YLiS2O8 (Amm2) was studied in DFT (LDA), where its theoretical VBM–CBM gap equals 4.94 eV. orthorhombic BiNiO3 ((001)-plane biaxial strain: +1%) was studied in DFT-PBE, where its mean density of states in a window of roughly ±0.4 eV centred on E_F equals 0.465 states/eV per atom.